crystal  system  functional  remark  result
CsCl-type RhAl(110)–rock-salt TaN(111)–CsCl-type RhAl(110) trilayer with 7 atomic planes of N-terminated TaN  bottom layer first, near-coincidence cell with 8, 12 and 8 surface unit cells, strain no more than 2.9%, twist angles between neighbouring crystals' close-packed directions θ_1 = 7°, θ_2 = 7°  LAK + Landauer transport  the same calculation in r2SCAN missed its lab check on sharp joins of pure metals; an idealized interface; a layer is distorted or partly rebuilt  specific resistance 54.1 fΩ m²; Landauer conductance per area 0.01765 ×10¹⁵ S/m²
(32-54) twin grain boundary in WC-structured TaN  -  r2SCAN + Landauer transport  this method missed its lab check on pure metals' clean boundaries; sensitive to the cell, as the crystal has few channels  specific resistance 35.8 fΩ m²; mean electron reflection probability 52.6 %; Landauer conductance per area 0.01470 ×10¹⁵ S/m²
Ti-terminated C49 TiSi2(010) / 7 atomic planes of Ta-terminated rock-salt TaN(111) / Ti-terminated C49 TiSi2(010) junction  bottom layer first, near-coincidence cell with 8, 12 and 8 surface unit cells, strain no more than 2.9%, twist angles between neighbouring crystals' close-packed directions θ_1 = 11°, θ_2 = 11°  LAK + Landauer transport  the same calculation in r2SCAN missed its lab check on sharp joins of pure metals; an idealized interface; may not be converged  specific resistance 14.8 fΩ m²; mean electron reflection probability 76.6 %; Landauer conductance per area 0.05186 ×10¹⁵ S/m²
the (11-25)[1-100] symmetric tilt grain boundary in hcp Zr  -  PBEsol + Landauer transport  the same calculation in r2SCAN missed its lab check; may depend on the cell's size; the boundary changed form in its last relaxation  specific resistance 3.09 fΩ m²; mean electron reflection probability 65.4 %; Landauer conductance per area 0.2116 ×10¹⁵ S/m²
the Σ13 (31-40)[0001] symmetric tilt grain boundary in AlB2-type TiB2  -  PBEsol + Landauer transport  the same calculation in r2SCAN missed its lab check on pure metals' clean boundaries  specific resistance 2.75 fΩ m²; mean electron reflection probability 48.7 %; Landauer conductance per area 0.1770 ×10¹⁵ S/m²
N-terminated rock-salt TaN(111) / MnP-type NiSi(010) junction  bottom-to-top order, 10:3 surface-cell match, maximum strain 1.7%, 7° twist between close-packed rows of successive crystals  PBEsol + Landauer transport  the same calculation in r2SCAN missed its lab check on sharp joins of pure metals; an idealized interface; a form of nearly equal energy has another resistance; a layer is distorted or partly rebuilt  specific resistance 4.23 fΩ m²; mean electron reflection probability (incident from the upper NiSi) 67.0 %; Landauer conductance per area 0.1842 ×10¹⁵ S/m²